Calculated properties

Compound & Space group & Case & Theory & Remark & ΔE$_{sub}$ [eV] \\
\hline
Ba3GaO5 & I4/mcm & F substituting for O (14-fold site), 1 in 20 & r²SCAN & - & -4.2 \\
SrCu2B2O6 & I4/mcm & Ba substituting for Sr, 1 in 4 & PBEsol & not the ground state & 0.1 \\
Au3Ag3Al2 & P-62m & Hg substituting for Au, 1 in 9 & HSE06 & - & 0.9 \\
Mo$_{2}$Ir$_{3}$Rh$_{3}$ & P-6m2, #187 & Pt$_{Ir}$ defect, substitution level 1/9 & PBEsol & - & 0.2 \\
HgF2 & Fm-3m & In substituting for Hg, 1 in 16 & PBEsol+D3(BJ) & doubtful: it includes the strain energy of another functional's geometry & -4.1 \\
V6SnGe & Pm-3 & Si substituting for Ge, 1 in 4 & r²SCAN & - & -0.5 \\
calcium titanate-type MgAl$_{2}$O$_{4}$ & - & Ge$_{Mg}$ defect, substitution level 1/6 & TPSS & doubtful: it includes the strain energy of another functional's geometry & 5.0 \\
HfAg$_{3}$S$_{4}$ & P-43m, #215 & Zr$_{Hf}$ defect, substitution level 1/4 & r2SCAN+SOC & doubtful: it includes the strain energy of another functional's geometry & 0.0 \\
Ba$_{5}$Ga$_{5}$Sn & P-6m2, #187 & Pb$_{Sn}$ defect, substitution level 1/4 & PBEsol & - & 0.2 \\
ordered InP$_{0.4}$As$_{0.2}$Sb$_{0.4}$ & F222, #22 & Zn$_{In}$ defect (next to 4 Sb), substitution level 1/15 & HSE06 & doubtful: it includes the strain energy of another functional's geometry & 0.5 \\
YSc4Ir5 & P4/mmm & Hf substituting for Sc (8-fold site), 1 in 16 & PET-OMAD-S (machine-learned potential) & - & -0.1 \\
CaOBr & - & Cl substituting for Br in a sheet, 1 in 8 & r2SCAN+rVV10 & - & -0.5 \\
MgHfAl$_{2}$ & P4/mmm, #123 & Ag$_{Mg}$ defect, substitution level 1/8 & r2SCAN+SOC & doubtful & -0.2 \\
Co$_{3}$Se$_{4}$O$_{10}$Cl$_{2}$ & C2/m, #12 & Ga$_{Co}$ defect (site 1 of 2), substitution level 1/6 & vdW-DF2 & doubtful: it includes the strain energy of another functional's geometry & -2.2 \\
ordered ZnS$_{0.75}$Te$_{0.25}$ & Amm2, #38 & P$_{Te}$ defect, substitution level 1/4 & HSE06 & doubtful: it includes the strain energy of another functional's geometry & 1.2 \\
Zr$_{6}$NO & R-3, #148 & Se$_{N}$ defect, substitution level 1/4 & SevenNet-0 (machine-learned potential) & - & 2.0 \\
Sr3MnFeO7 & I4mm & N substituting for O (next to 1 Fe and 1 Mn), 1 in 28 & r²SCAN & - & 4.6 \\
SnPSe3 & P21/c & Bi substituting for Se (site 2 of 3), 1 in 24 & r2SCAN+rVV10 & doubtful: it includes the strain energy of another functional's geometry & 1.3 \\
YSc$_{2}$Al$_{3}$N$_{6}$ & P-3m1, #164 & P$_{N}$ defect (next to 6 Al), substitution level 1/24 & LDA & doubtful: it includes the strain energy of another functional's geometry & 4.2 \\
AgInSe$_{2}$ & R-3m, #166 & Ta$_{Ag}$ defect, substitution level 1/13 & PBEsol & - & -0.7 \\
TaW$_{2}$SnS$_{8}$ & - & Se$_{S}$ defect (next to 3 W) in a sheet, substitution level 1/32 & r2SCAN+SOC & doubtful: it includes the strain energy of another functional's geometry & 0.4 \\
ordered In$_{0.5}$Al$_{0.5}$B$_{2}$N$_{3}$ & P3m1, #156 & Ga$_{Al}$ defect, substitution level 1/4 & PBEsol & - & 1.9 \\
TiNb$_{5}$ & C2/m, #12 & W$_{Ti}$ defect, substitution level 1/4 & HSE06 & - & -0.3 \\
PbO$_{2}$ & Pnma, #62 & Si$_{Pb}$ defect, substitution level 1/8 & r²SCAN & - & -4.2 \\
CaZnIn$_{5}$ & P4/mmm, #123 & Y$_{Ca}$ defect, substitution level 1/4 & PBEsol & - & -0.3 \\
HfTi5N4O6 & Cm & P substituting for N (site 1 of 4), 1 in 12 & r²SCAN & - & 3.0 \\
ordered Rb$_{1.5}$K$_{0.5}$AgSb & Pm, #6 & Te$_{Sb}$ defect (site 2 of 2), substitution level 1/8 & r²SCAN & doubtful & -0.1 \\
Cu$_{2}$Al$_{3}$ & P-3m1, #164 & Sb$_{Al}$ defect (6-fold site), substitution level 1/18 & SevenNet-0 (machine-learned potential) & - & 1.2 \\
Cs$_{2}$GeAs$_{2}$ & Ibam, #72 & Te$_{As}$ defect, substitution level 1/12 & MACE-MPA-0 (machine-learned potential) & - & -0.7 \\
Ta$_{2}$RuNiSn$_{2}$ & I-42d, #122 & Co$_{Ru}$ defect, substitution level 1/4 & r²SCAN & - & 0.6 \\
MgLa$_{2}$MnO$_{6}$ & R-3, #148 & Cu$_{Mg}$ defect, substitution level 1/4 & r2SCAN+rVV10 & - & 5.0 \\
Ba$_{2}$Al & I4/mmm, #139 & Hg$_{Al}$ defect, substitution level 1/9 & PBEsol & doubtful & -1.0 \\